DFT results

Cr2C (P-31m) by DFT (PBE) → average volume per atom 9.9 Å³/atom
zinc-blende Si0.5Ge0.5 by DFT (r2SCAN) → average volume per atom 21.3 Å³/atom
GaAl2N3 (Cmc21, no. 36) by MACE-MPA-0 (machine-learned potential) → average volume per atom 11.0 Å³/atom
tungsten sulfoselenide (P-3m1, no. 164), +1.2% uniaxial strain along [1-100] by PET-OMat-S+D3(BJ) (machine-learned potential) → average volume per atom 18.9 Å³/atom
LiFeWO4 (P4322, no. 95) by PBE+U → average volume per atom 11.9 Å³/atom
MgCr4S8 (R3m) by DFT (PBE) → average volume per atom 18.3 Å³/atom
Gd2AuSn4 (P-4m2, no. 115) by DFT (PBEsol) → average volume per atom 25.5 Å³/atom
RbVCrO6 (Imma) by RPBE → average volume per atom 13.7 Å³/atom